Simulation summary

crystal & symmetry & functional & remark & result \\
\hline
AgZn2GaS4 & I-42m & r²SCAN & signs depend on the cell's orientation & piezoelectric stress coefficient e14 -0.17 C/m2; piezoelectric stress coefficient e36 -0.09 C/m2 \\
Ag2SnTeS2 & Cmc2_1 & r2SCAN+rVV10 and r2SCAN & signs depend on the cell's orientation & piezoelectric stress coefficient e15 -0.09 C/m2; piezoelectric stress coefficient e24 -0.16 C/m2; piezoelectric stress coefficient e31 -0.19 C/m2; piezoelectric stress coefficient e32 -0.28 C/m2; piezoelectric stress coefficient e33 0.24 C/m2 \\